According to PBEsol, at the ground state's structure, KGdO2 in R-3m has a Ce(III) 5d level depth below E_C (est.) of 0.37 eV.
According to PBEsol, at the ground state's structure, orthorhombic BaSrLaAlO₅ in Pbcm has a Ce(III) 5d level depth below E_C (est.) of 0.57 eV.
At the r2SCAN+U, at the ground state's structure level, YAlO3 in Ia-3 shows a Ce(III) 5d level depth below E_C (est.) of 0.11 eV.
At the r2SCAN+U, at the ground state's structure level, cubic Cs₂RbYH₆ in Fm-3m shows a Ce(III) 5d level depth below E_C (est.) of 0.81 eV.
According to r2SCAN+U, at the ground state's structure, hexagonal CaAl₂O₄ has a Ce(III) 5d level depth below E_C (est.) of 0.77 eV.
According to r2SCAN+U, at the ground state's structure, tetragonal CaYAlO₄ in I4mm has a Ce(III) 5d level depth below E_C (est.) of 0.02 eV.
According to PBEsol, at the ground state's structure, M-type GdTaO₄ in C2/c has a Ce(III) 5d level depth below E_C (est.) of 0.16 eV.
According to PBEsol, at the ground state's structure, monoclinic Rb₂GdLuO₄ in P2/m has a Ce(III) 5d level depth below E_C (est.) of 0.13 eV.